Simulation summary

BiBr$_6$Rb$_3$ [Pnma] / r2SCAN+rVV10 / ρ$_{calc}$: 4.25 g/cm3 / E$_{compound}$ − E$_{competing}$ phases: -7 meV per atom / cohesive energy E$_c$: 2.97 eV/atom [experiment: BiBr6Rb3 (phase not stated): density = 4.19 g/cm³ (single crystal)]
CsO$_2$Tl [P6$_3$/mmc] / vdW-DF-cx / ρ$_{calc}$: 8.50 g/cm3 / E$_{compound}$ − E$_{competing}$ phases: -25 meV per atom
Er$_2$Sn$_4$Zr$_3$ [P6$_3$/mcm] / r2SCAN / ρ$_{calc}$: 8.39 g/cm3 / E$_{compound}$ − E$_{competing}$ phases: 116 meV per atom / total DOS at the Fermi energy: 0.91 per eV per atom
As$_2$Ge$_2$Se$_5$ [P$\bar{3}$m1] / optB86b-vdW / ρ$_{calc}$: 5.60 g/cm3 / E$_{compound}$ − E$_{competing}$ phases: 8 meV per atom
DyScSb [P4/nmm] / r2SCAN+rVV10 / ρ$_{calc}$: 7.23 g/cm3 / E$_{compound}$ − E$_{competing}$ phases: -62 meV per atom / total DOS at the Fermi energy: 0.63 per eV per atom
Co$_2$Pt$_3$ [R$\bar{3}$m] / r2SCAN / ρ$_{calc}$: 16.85 g/cm3 / E$_{compound}$ − E$_{competing}$ phases: 62 meV per atom / cohesive energy E$_c$: 5.38 eV/atom / total DOS at the Fermi energy: 0.83 per eV per atom
Ga$_2$Th [P6/mmm] / r2SCAN+rVV10 / ρ$_{calc}$: 9.37 g/cm3 / E$_{compound}$ − E$_{competing}$ phases: 6 meV per atom / cohesive energy E$_c$: 4.88 eV/atom / total DOS at the Fermi energy: 0.19 per eV per atom
MgTe$_4$Zr$_2$ [P$\bar{1}$] / r2SCAN / ρ$_{calc}$: 5.98 g/cm3 / E$_{compound}$ − E$_{competing}$ phases: 41 meV per atom / cohesive energy E$_c$: 4.19 eV/atom / total DOS at the Fermi energy: 0.19 per eV per atom
K3AsSe3 [P213] / r2SCAN+rVV10 / ρ$_{calc}$: 3.19 g/cm3 / E$_{compound}$ − E$_{competing}$ phases: -49 meV per atom / cohesive energy E$_c$: 3.06 eV/atom
Ag$_2$Zr [I4/mmm] / r2SCAN / ρ$_{calc}$: 8.99 g/cm3 / cohesive energy E$_c$: 3.86 eV/atom / total DOS at the Fermi energy: 0.287 per eV per atom
CoNi8 [I4/mmm] / r2SCAN+rVV10 / ρ$_{calc}$: 9.37 g/cm3 / E$_{compound}$ − E$_{competing}$ phases: -1 meV per atom / cohesive energy E$_c$: 4.93 eV/atom / total DOS at the Fermi energy: 0.81 per eV per atom
CrNb$_3$Se$_{10}$ [Cm] / r2SCAN+rVV10 / ρ$_{calc}$: 5.93 g/cm3 / E$_{compound}$ − E$_{competing}$ phases: 26 meV per atom / cohesive energy E$_c$: 4.45 eV/atom / total DOS at the Fermi energy: 0.21 per eV per atom
tetragonal Zn4TcZr5 [P4/mmm] / r2SCAN / ρ$_{calc}$: 7.41 g/cm3 / E$_{compound}$ − E$_{competing}$ phases: -2 meV per atom / cohesive energy E$_c$: 4.43 eV/atom / total DOS at the Fermi energy: 0.33 per eV per atom
As$_2$Ni$_3$Sc [C2/m] / LDA / ρ$_{calc}$: 7.75 g/cm3 / E$_{compound}$ − E$_{competing}$ phases: 7 meV per atom / total DOS at the Fermi energy: 0.53 per eV per atom
Sb2TeSe2 [R3m] / r2SCAN+rVV10 / ρ$_{calc}$: 6.03 g/cm3 / E$_{compound}$ − E$_{competing}$ phases: 10 meV per atom / cohesive energy E$_c$: 2.91 eV/atom
wolframite-type MgWO4 [P2/c] / r2SCAN / ρ$_{calc}$: 6.89 g/cm3 / E$_{compound}$ − E$_{competing}$ phases: -99 meV per atom / cohesive energy E$_c$: 6.16 eV/atom [experiment: density = 6.89 g/cm³]